Computed values

With GAM, we obtain for the (11-20) surface of GaAl3N2P2 [P3m1] (7.0 Å film) (remark: doubtful: it includes the strain energy of another functional's geometry) a specific surface energy of 0.41 J/m2.

Calculations on a (010) slab of Sc-Zr-Rh compound ScZr5Rh6 [Cmmm] (slab thickness = 20.7 Å) with mBEEF (remark: doubtful: it includes the strain energy of another functional's geometry) yield a specific surface energy of 1.44 J/m2.

Calculations on the (010) surface of Ta2Co3Cu3 [Cm] (3.6 Å film) with PET-OMat-S (machine-learned potential) yield a specific surface energy of 2.08 J/m2.

Calculations on the (110) surface of YPdNiIn [F-43m] (7.0 Å film) with DFT (r2SCAN) yield a specific surface energy of 1.14 J/m2.

Calculations on the (110) surface of Co2GaAl [Fm-3m] (10.0 Å film) with hybrid DFT (HSE06) (remark: doubtful: it includes the strain energy of another functional's geometry) yield a specific surface energy of 2.16 J/m2.

Calculations on a CsScGeBr6(11-20) slab [P312] (slab thickness = 3.5 Å) with DFT (r2SCAN) yield a specific surface energy of 0.13 J/m2.

With DFT (r2SCAN), we obtain for a (110) slab of Mn-Pd-Ga compound MnPd3Ga2 [P4/mmm] (slab thickness = 4.4 Å) a specific surface energy of 1.06 J/m2.

Calculations on a (100) slab of nickel gallium germanide (Ni2GaGe2) [Pmmn] (slab thickness = 6.0 Å) with SevenNet-l3i5 (machine-learned potential) yield a specific surface energy of 0.66 J/m2.

Calculations on a tetragonal gadolinium orthoniobate(001) slab (slab thickness = 11.0 Å) with SevenNet-l3i5 (machine-learned potential) yield a specific surface energy of 0.72 J/m2.

With BEEF-vdW, we obtain for a (110) slab of zirconium vanadium nitride (Zr2VN2) [C2/m] (slab thickness = 8.2 Å) (remark: doubtful: it includes the strain energy of another functional's geometry) a specific surface energy of 2.58 J/m2.

With EAM (force field), we obtain for a (110) slab of Pt-Cu compound Pt5Cu4 [I4/mmm] (slab thickness = 11.4 Å) a specific surface energy of 2.59 J/m2.

Calculations on a (0001) slab of Mg-Pd-Al compound Mg2PdAl [P63/mmc] (slab thickness = 17.2 Å) with PET-MAD-S 1.6 (machine-learned potential) yield a specific surface energy of 0.92 J/m2.